| Crystal | System | Method | Remark | Result |
|---|---|---|---|---|
| amorphous InGaZnO4 of low density (5.53 g/cm³) | O atom (bonded to 1 In, 1 Ga and 1 Zn at 1.83 to 2.23 Å), defect-free, quenched sample 3 | r2SCAN with semicore states | such values missed their lab check; a learned potential made the glass | quadrupole coupling C_Q of ¹⁷O -3.39 MHz |
| amorphous In-Ga-Zn oxide (In:Ga:Zn = 3:1:2) | O atom (bonded to 3 In and 1 Ga; 2.48 Å from the defect) at interstitial H (charge -1; as H on metal; nearest metals Ga at 1.8 Å, In at 1.8 Å, Zn at 2.9 Å, In at 3.0 Å and In at 3.3 Å) | LAK on r2SCAN geometries | such values missed their lab check; a learned potential made the glass; usually not the lowest form at this charge | quadrupole coupling C_Q of ¹⁷O -2.25 MHz |
| amorphous mixed oxide of indium, gallium and zinc in the atomic proportions 1:3:2 | O atom (bonded to 2 Ga and 1 Zn at 1.83 to 1.99 Å) (the lower in coupling of 2 such), sample 4, generated by quenching, no defect introduced | r2SCAN with semicore states | such values missed their lab check; a learned potential made the glass | quadrupole coupling C_Q of ¹⁷O 2.97 MHz |
| amorphous mixed oxide of indium, gallium and zinc in the atomic proportions 2:1:1 | O atom (bonded to 2 In and 1 Ga; 3.86 Å from the defect) at interstitial H (charge +1; as a hydroxyl; nearest metals In at 2.4 Å, In at 2.5 Å, Ga at 2.6 Å, In at 2.8 Å and In at 3.0 Å) | DFT (r2SCAN) | such values missed their lab check; a learned potential made the glass | quadrupole coupling C_Q of ¹⁷O 4.56 MHz; field-gradient asymmetry η 0.54 |